First-principles data

B2GP-PLYP-D3(BJ)//ωB97X-D3(BJ) gives the gas-phase dissociative electron attachment e⁻ + ScCl2(OEt) → ScCl2 + OEt⁻ (remark: not checked against measurements) a thermochemical onset at 0 K of 3.70 eV.

CCSD(T)//ωB97X-D3(BJ) predicts that the gas-phase dissociative electron attachment e⁻ + Si(OH)2(OMe)2 → Si(OH)(OMe)2 + OH⁻ (remark: not checked against measurements) has a thermochemical onset at 0 K of 4.16 eV.